Simulation summary

BN in P63mc, hexagonal, hexagonal wurtzite, tensile loading parallel to [0001], cell otherwise free to deform | DFT (r2SCAN) | distance between the B-N neighbours that the load stretches most (at 10% tensile strain) 1.823 Å | distance between the B-N neighbours that the load stretches most (at 12.5% tensile strain) 2.028 Å